DFT results

1. (100) HfZrCN surface [I-4m2], 9.2 Å film: DFT (r2SCAN) surface energy per unit area 1.61 J m⁻²
2. (11-20) InAl3N4 surface [R3m], 4.8 Å film: SevenNet-0 (machine-learned potential) surface energy per unit area 1.64 J m⁻²
3. ZrV2Ga4 [I4/mmm], (101) surface, 4.0 Å film: DFT-LDA (remark: doubtful: it includes the strain energy of another functional's geometry) surface energy per unit area 1.74 J m⁻²
4. (010) SrMg2O3 surface [Immm], 8.3 Å film: r²SCAN+D3(BJ)-ATM surface energy per unit area 1.23 J m⁻²
5. WRu3CoSi5 [P4mm], (110) surface, 6.2 Å film: HISS (remark: doubtful: it includes the strain energy of another functional's geometry) surface energy per unit area 1.69 J m⁻²
6. Fr4HfTe4 [I-42m], (110) surface, 5.5 Å film: PET-MAD-S 1.6+D3(BJ) (machine-learned potential) surface energy per unit area 0.26 J m⁻²
7. (100) Y2IrGe surface [P21/m], 10.7 Å film: optPBE-vdW (remark: doubtful: it includes the strain energy of another functional's geometry) surface energy per unit area 1.22 J m⁻²
8. (10-11) Ba2CuZn surface [P63/mmc], 11.2 Å film: hybrid DFT (HSE06) (remark: doubtful: it includes the strain energy of another functional's geometry) surface energy per unit area 0.54 J m⁻²
9. YHf4Ru5 [P4/mmm], (110) surface, 6.9 Å film: DFT-LDA (remark: doubtful: it includes the strain energy of another functional's geometry) surface energy per unit area 2.71 J m⁻²
10. (110) HfTi2V2N5 surface [I4/mmm], 4.2 Å film: hybrid DFT (HSE06) (remark: doubtful: it includes the strain energy of another functional's geometry) surface energy per unit area 1.18 J m⁻²
11. (001) PdPtAs4 surface [P21/c], 12.0 Å film: optB88-vdW (remark: doubtful: it includes the strain energy of another functional's geometry) surface energy per unit area 1.15 J m⁻²
12. (10-10) TiCu2Al surface [P63/mmc], 10.6 Å film: PET-OMAD-S (machine-learned potential) surface energy per unit area 2.36 J m⁻²